Compound; Symmetry; Method; Result
SrZnGa; P63/mmc; PET-OMat-S (machine-learned potential); "Hill shear modulus 19.63 GPa; Young's modulus E in the Hill approximation 49.70 GPa; second-order elastic constant C11 79.67 GPa; second-order elastic constant C12 23.18 GPa; second-order elastic constant C13 29.03 GPa; second-order elastic constant C33 31.66 GPa"
HgZn2SSe2; Cm; Stillinger-Weber (force field); "Hill shear modulus 27.11 GPa; Young's modulus E in the Hill approximation 71.96 GPa; νH 0.327; longitudinal wave velocity of the polycrystalline aggregate 4.144 km/s; speed of sound (shear waves, polycrystal) 2.100 km/s; θD from elastic constants 244.8 K"
ordered ZnS₀.₂₅Te₀.₇₅; P3m1, No. 156; PET-MAD-S 1.6 (machine-learned potential); "Hill shear modulus 25.97 GPa; Young's modulus E in the Hill approximation 66.77 GPa; second-order elastic constant C11 87.30 GPa; second-order elastic constant C12 36.24 GPa; second-order elastic constant C13 28.98 GPa; second-order elastic constant C33 104.6 GPa"
Heusler ScCu2In; Fm-3m; PET-OMAD-S (machine-learned potential); "Hill shear modulus 46.33 GPa; Young's modulus E in the Hill approximation 120.6 GPa; second-order elastic constant C11 132.5 GPa; second-order elastic constant C12 85.58 GPa; second-order elastic constant C44 72.90 GPa; νH 0.301"